## Si(001)-(2×1)-H surface with SB steps (unrebonded), reaction SiCl4(g) + H* → SiCl3* + HCl(g) (exchange with a surface group; the two bonds swap partners) at a surface Si atom at a step's edge, 4.73 nm² cell
transition-state theory on ωB97M-V//r²SCAN+rVV10 results
remark: not checked against measurements
log₁₀ of the rate of crossing the barrier from the gas, per free site, in s⁻¹, at p = 1 Torr and T = 400 °C: -16.3
log₁₀ of the rate of crossing the barrier from the gas, per free site, in s⁻¹, at p = 1 Torr and T = 600 °C: -12.0
log₁₀ of the rate of crossing the barrier from the gas, per free site, in s⁻¹, at p = 1 Torr and T = 800 °C: -9.2
log₁₀ of the rate of crossing the barrier from the gas, per free site, in s⁻¹, at p = 1 Torr and T = 1000 °C: -7.3
log k (base 10, s⁻¹) referenced to the adsorbed state, T = 400 °C: -7.9
log k (base 10, s⁻¹) referenced to the adsorbed state, T = 600 °C: -3.2

## non-crystalline SiO2 with free OH at an areal density of 1.4 nm⁻², etch step (*O)3SiF + HCl(g) → (*O)2SiClF + *OH (HCl breaking the Si-O back bond), at the Si that starts bonded to F at 1.58, O at 1.62, O at 1.64 and O at 1.66 Å, whose 1.66 Å bond breaks, 1.45 nm² cell
transition-state theory on HSE06-D3(BJ)//r²SCAN+rVV10 with a ωB97M-V cluster correction results
remark: r2SCAN+rVV10 missed its lab check on barriers; one patch of a glass that a learned potential made; one site of one small amorphous model; the surface is metastable, as it has a lower form
base-10 logarithm of the reaction rate in s⁻¹ per unoccupied site, starting from the gaseous reactant at 1 Torr and 25 °C: -9.6
base-10 logarithm of the reaction rate in s⁻¹ per unoccupied site, starting from the gaseous reactant at 1 Torr and 250 °C: -4.5
base-10 logarithm of the reaction rate in s⁻¹ per unoccupied site, starting from the gaseous reactant at 1 Torr and 600 °C: -1.7
decadic logarithm of the barrier-crossing rate constant in s⁻¹ from the adsorbed state at 25 °C: -4.8
decadic logarithm of the barrier-crossing rate constant in s⁻¹ from the adsorbed state at 250 °C: 2.1
decadic logarithm of the barrier-crossing rate constant in s⁻¹ from the adsorbed state at 600 °C: 5.8